Simulation summary

When a single oxygen vacancy flanked by 2 N that substitute for 2 O, near the interface of amorphous SiO2 on amorphous InGaZnO4 (0.3 Å from interface 1 on the amorphous SiO2 side) is calculated with r2SCAN (remark: one site in one model; a metastable level in HSE06; involves a charge at which two N have bonded as N2 or its anion; the defect moves or rebonds away from this site; includes a wider rearrangement of the stack; the same calculation in HSE06 missed its lab check), the thermodynamic charge-state transition energy (+2/+1) measured from the valence band top of amorphous InGaZnO4 is 0.68 eV.